Calculated properties

With DFT-HSE06, we obtain for Ba2VS4 in P21/m a density of states N(E) averaged over approximately E_F ± 0.4 eV of 0.001 states/eV per atom and a maximum local spin moment of 0.934 Bohr magnetons.
Calculations on a neutral cobalt vacancy defect (site 1 of 13) in Co13Pd in Cm, monoclinic (42-atom supercell) with HSEsol (remark: doubtful: the run may have ended in a false, metastable or unconverged electronic or spin state) yield a density of states N(E) averaged over approximately E_F ± 0.4 eV of 0.327 states/eV per atom, a spin polarisation of the electronic states near the Fermi level of -43.63 %, a total magnetic moment per cell of 74.25 Bohr magnetons and a maximum local spin moment of 2.158 Bohr magnetons.
With MACE-MPA-0 (machine-learned potential), we obtain for the AuAsTe (100) surface in C2/m, monoclinic (11.8 Å thick layer) a γ_surf of 0.1 J m⁻².
With DFT-HSE06, we obtain for L12 TiAl3 in Pm-3m a density of states N(E) averaged over approximately E_F ± 0.2 eV of 0.436 states/eV per atom and an average band velocity magnitude at E_F of 6.800 10⁵ m/s.
Calculations on a tin substitutional on silicon in Mn2Ni3Si in P6_3/mmc, hexagonal (1/6 substitution) with DFT-r2SCAN yield a density of states N(E) averaged over approximately E_F ± 0.4 eV of 0.473 states/eV per atom, a spin polarisation of the electronic states near the Fermi level of -10.48 %, a total magnetic moment per cell of 52.99 Bohr magnetons and a maximum local spin moment of 3.979 Bohr magnetons.
Calculations on TiFe2Rh in F-43m, cubic with DFT-PBEsol yield a cell length a of 5.885 Å, a calculated density of 8.554 g cm⁻³, a ⟨d_NN⟩ of 2.548 Å and a smallest interatomic separation of 2.548 Å.
With HISS, we obtain for KGaSe2 in C2/c, monoclinic an electron effective mass m* of 0.26 m₀.
Calculations on a hafnium substitutional on scandium (site 3 of 3) in ordered Sc0.5In0.5N in P1, triclinic (1/6 substitution) with DFT-r2SCAN yield a cell length a of 3.568 Å, a b lattice parameter of 5.537 Å, a lattice parameter c of 9.406 Å, a mean distance between the dopant and its 4 nearest neighbours of 2.060 Å and a relative change in volume per atom of 1.279 %.
Calculations on a sheet of PtNb2Se6 in C2/m, monoclinic (number of layers: 1) with HSE06+D3(BJ) (remark: doubtful) yield a workfunction of 5.2 eV.
Calculations on La2Pt4Al3Sn in P-4m2, tetragonal with rVV10 yield a density of states N(E) averaged over approximately E_F ± 0.4 eV of 0.588 states/eV per atom.
With mBEEF, we obtain for the TaRh2Al (100) surface in I4/mmm, tetragonal (10.1 Å thick layer) a workfunction of 4.7 eV.
Calculations on the Y6Al2C (111) surface in Fm-3m, cubic (22.1 Å thick layer) with DFT-HSE06 yield a workfunction of 3.6 eV.
Calculations on a neutral titanium antisite on the aluminum site in TiIrCuAl in F-43m, cubic (32 atoms per supercell, pure elements as reference) with PET-OMAD-S (machine-learned potential) yield a defect formation energy of 0.6 eV.
Calculations on the RbAu2PSe4 (010) surface in I222, orthorhombic (4.0 Å thick layer) with DFT-HSE06 yield an electron affinity χ of 2.9 eV.
With BLYP, we obtain for the Mg4La5Al (110) surface in P4/mmm, tetragonal (8.2 Å thick layer) a density of states N(E) averaged over approximately E_F ± 0.2 eV of 1.008 states/eV per atom.
Calculations on a phosphorus substitutional on nitrogen (next to 3 Ta and 3 Ti) in Ti2TaW2N5 in P3m1, trigonal (1/20 substitution) with DFT-PBEsol yield a substitution energy E_sub of 3.4 eV.
Calculations on BaMnP2S8 in P-3, trigonal with DFT (LDA) yield an electron effective mass m* of 0.57 m₀.
Calculations on the (001) surface of rutile HfO2 in P42/mnm (4.8 Å film) with DFT-r2SCAN yield a γ_surf of 2.6 J m⁻².
With WC, we obtain for a neutral copper interstitial defect in Y6VO12 in R-3, rhombohedral (38-atom supercell) a density of states N(E) averaged over approximately E_F ± 0.4 eV of 0.083 states/eV per atom, a spin polarisation of the electronic states near the Fermi level of -73.82 %, a total magnetic moment per cell of 1 Bohr magnetons and a maximum local spin moment of 0.516 Bohr magnetons.
With DFT-PBEsol, we obtain for the HfPtCuIn (110) surface in F-43m, cubic (9.1 Å thick layer) (remark: doubtful) a density of states N(E) averaged over approximately E_F ± 0.2 eV of 0.548 states/eV per atom.
With PET-OMAD-S (machine-learned potential), we obtain for Ag4B4TeSSe6 in P1, triclinic a B_0 of 71 GPa.
With PET-MAD-S 1.6 (machine-learned potential), we obtain for a lead substitutional on antimony in BaSbAs2 in C2/m, monoclinic (1/8 substitution) a substitution energy E_sub of 0.2 eV.
With PBEsol+SOC, we obtain for fluorite PuO2 a maximum local spin moment of 3.842 Bohr magnetons and a maximum on-site orbital magnetic moment (absolute value) of 2.396 Bohr magnetons.
With DFT-PBEsol, we obtain for a neutral Ni-on-Al antisite (next to 6 Al, 1 Ni, 3 Pt and 4 Ru) in Ru2PtNiAl4 in R-3m (32-atom cell, from the pure elements) a defect formation energy of 1.5 eV.
With DFT-HSE06, we obtain for a neutral silver antisite on the gold site in Au2AgZn in P4/mmm, tetragonal (32-atom supercell) a density of states N(E) averaged over approximately E_F ± 0.4 eV of 0.224 states/eV per atom.
Calculations on a phosphorus substitutional on carbon (site 4 of 4) in Ta4V3C7 in R-3m, rhombohedral (P doping level: 14.3%) with rev-vdW-DF2 yield a density of states N(E) averaged over approximately E_F ± 0.4 eV of 0.502 states/eV per atom.
Calculations on the MgSc2Hf (10-10) surface in R-3m, rhombohedral (9.2 Å thick layer) with optPBE-vdW yield a workfunction of 3.6 eV.
With DFT-PBEsol, we obtain for Co4ZnGa3 in R-3m, rhombohedral a C33 of 375.6 GPa, a C44 of 86.41 GPa, a Poisson's ratio (Hill) of 0.288, a polycrystalline longitudinal sound velocity of 5.958 km/s, a transverse sound velocity v_t of the polycrystalline aggregate of 3.251 km/s and a Θ_D (elastic) of 479.9 K.
With BEEF-vdW, we obtain for the MgYAu4Zn2 (11-20) surface in R-3m, rhombohedral (9.0 Å thick layer) a workfunction of 4.4 eV.
With DFT-PBEsol, we obtain for SrTiF5 in C2/c, monoclinic a maximum local spin moment of 0.734 Bohr magnetons.
Calculations on a neutral cadmium antisite on the indium site in spinel CdIn2Se4 (28-atom supercell) with DFT (LDA) yield a calculated electronic gap between occupied and empty levels of 0.000 eV.
With DFT-r2SCAN, we obtain for Ti substituting for Fe in FeVO4 in Pnc2 (1 in 4) (remark: not the ground state) a total magnetic moment per cell of 14 Bohr magnetons and a maximum local spin moment of 3.921 Bohr magnetons.